Calculated properties

At the r2SCAN level, Ru₆ZrSc₅ (Immm, no. 71) shows an intraband plasma frequency of 5.96 eV, a √⟨v_F²⟩ of 6.08 ×10⁵ m/s, an electrical resistivity times electron MFP of 9.20 ×10⁻¹⁶ Ω m², a lowest free-carrier plasma energy of 5.56 eV, a ħω_p (max) of 6.60 eV and a resistivity–mean free path product along the best axis of 7.75 ×10⁻¹⁶ Ω m².

At the r2SCAN+rVV10 level, MoNbTe₄ (C2/m, no. 12) shows an intraband plasma frequency of 2.18 eV, a √⟨v_F²⟩ of 3.51 ×10⁵ m/s, an electrical resistivity times electron MFP of 39.6 ×10⁻¹⁶ Ω m², a lowest free-carrier plasma energy of 0.71 eV, a ħω_p (max) of 3.03 eV and a resistivity–mean free path product along the best axis of 23.6 ×10⁻¹⁶ Ω m².

According to r2SCAN, CaLaAl2 (Amm2) has an intraband plasma frequency of 2.46 eV, a √⟨v_F²⟩ of 2.79 ×10⁵ m/s, an electrical resistivity times electron MFP of 24.3 ×10⁻¹⁶ Ω m², a lowest free-carrier plasma energy of 2.05 eV, a ħω_p (max) of 2.76 eV and a resistivity–mean free path product along the best axis of 22.2 ×10⁻¹⁶ Ω m².

At the r2SCAN level, GaZn₁₂Au₆ (R3̄, no. 148) shows an intraband plasma frequency of 4.95 eV, a √⟨v_F²⟩ of 8.21 ×10⁵ m/s, an electrical resistivity times electron MFP of 17.6 ×10⁻¹⁶ Ω m², a lowest free-carrier plasma energy of 4.54 eV, a ħω_p (max) of 5.67 eV and a resistivity–mean free path product along the best axis of 14.2 ×10⁻¹⁶ Ω m².

According to r2SCAN, V4Mo2C3As3 (C2/c) has an intraband plasma frequency of 3.71 eV, a √⟨v_F²⟩ of 3.46 ×10⁵ m/s, an electrical resistivity times electron MFP of 13.0 ×10⁻¹⁶ Ω m², a lowest free-carrier plasma energy of 3.48 eV, a ħω_p (max) of 3.82 eV and a resistivity–mean free path product along the best axis of 11.6 ×10⁻¹⁶ Ω m².

According to r2SCAN, Cu₄SrP₂ (P4₂/mnm, no. 136) has an intraband plasma frequency of 3.04 eV, a √⟨v_F²⟩ of 5.37 ×10⁵ m/s, an electrical resistivity times electron MFP of 30.9 ×10⁻¹⁶ Ω m², a lowest free-carrier plasma energy of 2.53 eV, a ħω_p (max) of 3.87 eV and a resistivity–mean free path product along the best axis of 19.1 ×10⁻¹⁶ Ω m².

According to r2SCAN, Ti₄ON (I4₁md, no. 109) has an intraband plasma frequency of 3.69 eV, a √⟨v_F²⟩ of 3.83 ×10⁵ m/s, an electrical resistivity times electron MFP of 14.2 ×10⁻¹⁶ Ω m², a lowest free-carrier plasma energy of 2.90 eV, a ħω_p (max) of 4.90 eV and a resistivity–mean free path product along the best axis of 8.13 ×10⁻¹⁶ Ω m².

At the r2SCAN level, Au₄Rb₆F (P4/mnc, no. 128) shows an intraband plasma frequency of 1.77 eV, a √⟨v_F²⟩ of 3.55 ×10⁵ m/s, an electrical resistivity times electron MFP of 59.6 ×10⁻¹⁶ Ω m², a lowest free-carrier plasma energy of 1.37 eV, a ħω_p (max) of 2.37 eV and a resistivity–mean free path product along the best axis of 35.5 ×10⁻¹⁶ Ω m².

According to r2SCAN, Sc4MgRh2Pd (R-3m) has an intraband plasma frequency of 3.92 eV, a √⟨v_F²⟩ of 4.17 ×10⁵ m/s, an electrical resistivity times electron MFP of 14.0 ×10⁻¹⁶ Ω m², a lowest free-carrier plasma energy of 3.60 eV, a ħω_p (max) of 4.08 eV and a resistivity–mean free path product along the best axis of 13.3 ×10⁻¹⁶ Ω m².

According to r2SCAN, ZnCuBaP₂ (C2/m, no. 12) has an intraband plasma frequency of 2.56 eV, a √⟨v_F²⟩ of 4.27 ×10⁵ m/s, an electrical resistivity times electron MFP of 34.4 ×10⁻¹⁶ Ω m², a lowest free-carrier plasma energy of 0.95 eV, a ħω_p (max) of 3.15 eV and a resistivity–mean free path product along the best axis of 22.6 ×10⁻¹⁶ Ω m².

According to r2SCAN, Ag₂PtSc₃ (P4/mmm, no. 123) has an intraband plasma frequency of 5.20 eV, a √⟨v_F²⟩ of 5.49 ×10⁵ m/s, an electrical resistivity times electron MFP of 10.5 ×10⁻¹⁶ Ω m², a lowest free-carrier plasma energy of 4.46 eV, a ħω_p (max) of 5.53 eV and a resistivity–mean free path product along the best axis of 9.49 ×10⁻¹⁶ Ω m².

According to r2SCAN+rVV10, CaLa2Te3 (Immm) has an intraband plasma frequency of 3.76 eV, a √⟨v_F²⟩ of 5.96 ×10⁵ m/s, an electrical resistivity times electron MFP of 21.4 ×10⁻¹⁶ Ω m², a lowest free-carrier plasma energy of 2.96 eV, a ħω_p (max) of 4.27 eV and a resistivity–mean free path product along the best axis of 18.0 ×10⁻¹⁶ Ω m².